DFT results

With PBEsol, we obtain for Sc3RuGa3Ge2 (P31m) an electronic DOS in a window of about ±0.4 eV centered on the Fermi energy of 0.334 states/eV per atom.
Calculations on a neutral H interstitial (H_i) in hexagonal Ga2Rh3Ca (P6/mmm, #191) (36-atom cell) with r2SCAN yield an electronic DOS in a window of about ±0.4 eV centered on the Fermi energy of 0.502 states/eV per atom.
Calculations on Ga at the Si position (GaSi) (site 1 of 2) in orthorhombic Rh4YLaSi4 (Cmmm, #65) (1 in 12) with r2SCAN yield an electronic DOS in a window of about ±0.4 eV centered on the Fermi energy of 0.448 states/eV per atom.
Calculations on Ni substituting for Fe in FeAl6 (Cmcm) (1 in 4) with HSE06 yield an electronic DOS in a window of about ±0.4 eV centered on the Fermi energy of 0.292 states/eV per atom.
Calculations on a neutral Al vacancy defect (VAl) in tetragonal AlCu3Te4 (I-42m, #121) (32-atom cell) with HISS yield an electronic DOS in a window of about ±0.4 eV centered on the Fermi energy of 0.531 states/eV per atom.
With PBEsol, we obtain for In at the Al position (InAl) in AlCr4B6 MAB phase (1 in 4) an electronic DOS in a window of about ±0.4 eV centered on the Fermi energy of 0.557 states/eV per atom.
Calculations on trigonal Al5Co (P3m1, #156) with GAM yield an electronic DOS in a window of about ±0.4 eV centered on the Fermi energy of 0.488 states/eV per atom, a spin polarization ratio near the Fermi energy of -26.79 % and a largest on-site spin moment of 0.947 μB.
Calculations on neutral antisite Al on the Zr sublattice (AlZr) in tetragonal Al4Ta2Zr (I4/mmm, #139) (28-atom cell) with BLYP yield an electronic DOS in a window of about ±0.4 eV centered on the Fermi energy of 0.471 states/eV per atom.
Calculations on Zr2PtGe2 (P4/mbm) with vdW-DF2 (remark: doubtful: the average over energy may be far from the value at the Fermi level itself, and can even change the other way) yield an electronic DOS in a window of about ±0.4 eV centered on the Fermi energy of 0.509 states/eV per atom.
Calculations on a neutral Te vacancy defect (VTe) (site 2 of 2) in hexagonal PdSrTe (P-6m2, #187) (36-atom cell) with r2SCAN+SOC yield an electronic DOS in a window of about ±0.4 eV centered on the Fermi energy of 0.112 states/eV per atom.
With OFR2, we obtain for NaLaFeWO6 (P21) an electronic DOS in a window of about ±0.4 eV centered on the Fermi energy of 0.165 states/eV per atom, a spin polarization ratio near the Fermi energy of -99.83 % and a largest on-site spin moment of 3.576 μB.
Calculations on a neutral Y vacancy defect (VY) (site 1 of 2) in monoclinic ordered YHf0.5Zr0.5N2 (P2/m, #10) (64-atom cell) with LDA (remark: doubtful) yield an electronic DOS in a window of about ±0.4 eV centered on the Fermi energy of 0.185 states/eV per atom.
Calculations on HfN (P63/mmc) with PBEsol yield an electronic DOS in a window of about ±0.4 eV centered on the Fermi energy of 0.233 states/eV per atom.
With mBEEF, we obtain for Ga at the Ge position (GaGe) in orthorhombic Ba4GeP (Fddd, #70) (1 in 4) an electronic DOS in a window of about ±0.4 eV centered on the Fermi energy of 0.559 states/eV per atom.
Calculations on a neutral C-on-N antisite in Nb2CN (P-6m2) (32-atom cell) with PBEsol yield an electronic DOS in a window of about ±0.4 eV centered on the Fermi energy of 0.408 states/eV per atom.
With mBEEF, we obtain for cubic BiAg4Sb (F-43m, #216) (remark: doubtful) an electronic DOS in a window of about ±0.4 eV centered on the Fermi energy of 0.399 states/eV per atom.
With r2SCAN+SOC, we obtain for BaHf3N4 (P63/mmc) an electronic DOS in a window of about ±0.4 eV centered on the Fermi energy of 0.261 states/eV per atom.
Calculations on monoclinic Mo12AlTi (P2/m, #10) with mBEEF yield an electronic DOS in a window of about ±0.4 eV centered on the Fermi energy of 0.607 states/eV per atom.
With r2SCAN, we obtain for Zr at the Sc position (ZrSc) (8-fold site) in hexagonal Sc5Te3 (P6_3/mcm, #193) (10% Zr) an electronic DOS in a window of about ±0.4 eV centered on the Fermi energy of 0.763 states/eV per atom.
Calculations on Sn substituting for Ta (site 2 of 3) in Ta5Rh (P4/mmm) (1 in 20) with HSE06 yield an electronic DOS in a window of about ±0.4 eV centered on the Fermi energy of 0.622 states/eV per atom.
Calculations on Ge at the Bi position (GeBi) (9-fold site) in orthorhombic Bi3Ca5O (Fmmm, #69) (1 in 12) with HSE12s yield an electronic DOS in a window of about ±0.4 eV centered on the Fermi energy of 0.138 states/eV per atom.
With HISS, we obtain for neutral antisite Ga on the Y sublattice (GaY) in tetragonal AlGa5Y (P4/mmm, #123) (28-atom cell) an electronic DOS in a window of about ±0.4 eV centered on the Fermi energy of 0.325 states/eV per atom.
With HSE06, we obtain for monoclinic Al2In6N5P3 (Cm, #8) an electronic DOS in a window of about ±0.4 eV centered on the Fermi energy of 0.022 states/eV per atom.
Calculations on Zr8N7 (C2/m) with r2SCAN+SOC yield an electronic DOS in a window of about ±0.4 eV centered on the Fermi energy of 0.316 states/eV per atom.
With r2SCAN+SOC, we obtain for a neutral Au vacancy defect (VAu) in trigonal AuPd2Se3 (P-3m1, #164) (36-atom cell) an electronic DOS in a window of about ±0.4 eV centered on the Fermi energy of 0.391 states/eV per atom.
Calculations on ZrPdSn (Pnma) with vdW-DF2 yield an electronic DOS in a window of about ±0.4 eV centered on the Fermi energy of 0.684 states/eV per atom.
Calculations on orthorhombic CuPdRbF5 (Imma, #74) with LDA yield an electronic DOS in a window of about ±0.4 eV centered on the Fermi energy of 0.588 states/eV per atom and a largest on-site spin moment of 0.000 μB.
Calculations on Ni at the Co position (NiCo) (site 5 of 10) in trigonal Cu2Co5 (P3m1, #156) (3.33% Ni) with r2SCAN yield an electronic DOS in a window of about ±0.4 eV centered on the Fermi energy of 0.656 states/eV per atom, a spin polarization ratio near the Fermi energy of -58.03 %, a net spin magnetisation per cell of 51.66 μB and a largest on-site spin moment of 1.931 μB.
With BEEF-vdW, we obtain for a neutral Zn vacancy defect (VZn) in hexagonal ZnAuRh2Ba4 (P-6m2, #187) (32-atom cell) an electronic DOS in a window of about ±0.4 eV centered on the Fermi energy of 0.753 states/eV per atom.
With r2SCAN, we obtain for neutral antisite Hf on the Rh sublattice (HfRh) in trigonal In3Rh2Hf3 (P31m, #157) (48-atom cell) an electronic DOS in a window of about ±0.4 eV centered on the Fermi energy of 0.494 states/eV per atom.
With r2SCAN, we obtain for MgScZr2C (P4/mmm) an electronic DOS in a window of about ±0.4 eV centered on the Fermi energy of 0.574 states/eV per atom.
Calculations on A15 AuTa3 with PBEsol yield an electronic DOS in a window of about ±0.4 eV centered on the Fermi energy of 1.106 states/eV per atom.